First-principles data

O vacancy with 2 N in place of 2 O beside it near the interface of amorphous SiO<sub>2</sub> on amorphous InGaZnO<sub>4</sub>, distance from interface 1 into the amorphous SiO<sub>2</sub>: 1.6 Å by HISS (remark: one site in one model; includes a wider rearrangement of the stack; not checked against measurements) => defect passivation energy versus isolated N<sub>2</sub> and O<sub>2</sub> molecules, negative if exothermic, E<sub>F</sub> at mid-gap of amorphous InGaZnO<sub>4</sub> 8.67 eV
an O vacancy with 2 N in place of 2 O beside it near the interface of Al2O3 on As-terminated In0.5Ga0.5As(001), 1.0 Å into the amorphous Al2O3 from interface 1, the upper As-terminated (001) face of In0.5Ga0.5As against Al2O3 by DFT-r2SCAN (remark: one site in one model; includes a wider rearrangement of the stack; its depth differs with its charge; not checked against measurements) => passivation reaction energy (exothermic negative), exchanging atoms with N<sub>2</sub> and O<sub>2</sub> gas molecules, Fermi level at mid-gap of In<sub>0.5</sub>Ga<sub>0.5</sub>As 6.43 eV